sodium yttrium bromide [C2/m, No. 12] / r2SCAN+rVV10 / enthalpy of formation: -1.93 eV/atom
CdTe grown at 1000 °C (anion share 0.6) with Li at a doping level of 10^16.7 cm⁻³ / r2SCAN / log10 of the p-type carrier density in 1/cm³: 18.45 / acceptor depth: 0.0498 eV / log10 concentration at the solubility limit (at./cm³): 21.39 / supersaturation of the dopant: -1.27 eV
GaSb, doped with 10^18.87 cm⁻³ Zn, grown at 400 °C with anion share 0.6 / r2SCAN (remark: an upper limit) / decimal logarithm of the compensation charge density in cm⁻³: 12
CuAcO2 [Pnma] / HSE06 hybrid DFT / calculated minimum vertical gap between the valence and conduction bands: 3.90 eV
LaPrMg$_{4}$ [P4/nmm, No. 129] / r2SCAN meta-GGA (remark: 4f moments left out; the magnetic order is undecided) / total magnetic moment per atom: 0.04 μB/atom
CdTaF$_{7}$ [Cmcm, No. 63] / r2SCAN meta-GGA / total magnetic moment per atom: 0.00 μB/atom
NaTaTe$_{2}$ [P6$_{3}$/mmc, No. 194] / r2SCAN+rVV10 / volume: 24.8 Å³ per atom
potassium tetrahydridozincate [P2$_{1}$/m, No. 11] / r2SCAN+rVV10 / density: 2.05 g cm⁻³ / energy above the convex hull of competing phases: 29 meV/atom / atomization energy per atom: 2.14 eV/atom
AcSnI [P-3m1] / r2SCAN+rVV10 / enthalpy of formation: -1.17 eV/atom
orthorhombic sodium fluoroborate / r2SCAN meta-GGA / enthalpy of formation: -3.18 eV/atom [experimental value: formation enthalpy -1844.7 kJ/mol (298 K)]
BaRh4Al2P2 [I4/mmm] / r2SCAN meta-GGA / enthalpy of formation: -1.07 eV/atom
InAlS3 [R3m] / HSE06 hybrid DFT / calculated minimum vertical gap between the valence and conduction bands: 2.76 eV / density: 3.40 g cm⁻³
BaMgPd [P4/nmm, No. 129] / r2SCAN meta-GGA / volume: 28.6 Å³ per atom
LaIr2 [Fd-3m] / DFT (PBE) / total magnetic moment per atom: 0.00 μB/atom
LiSbTeO6 [P312] / optB86b-vdW / volume: 12.3 Å³ per atom
Ca$_{3}$Au$_{4}$ [R$\bar{3}$, No. 148] / DFT (PBE) / total magnetic moment per atom: 0.00 μB/atom